DFT results

rubidium tin bromide Rb₂SnBr₆ [I4/m, No. 87] by r²SCAN+rVV10 -> occupied Br 4p band centre relative to the VBM -1.34 eV
rubidium lithium neptunium chloride Rb₂LiNpCl₆ [C2/m, No. 12] by r²SCAN+U -> occupied Cl 3p band centre relative to the VBM -3.20 eV
lithium cadmium tin selenide Li₂CdSnSe₄ [Pna2₁, No. 33] by r²SCAN+rVV10 -> occupied Se 4p band centre relative to the VBM -1.58 eV
Cs2HfBi2 [Ibam] by r²SCAN+rVV10 -> occupied Bi 6p band centre relative to the VBM -1.67 eV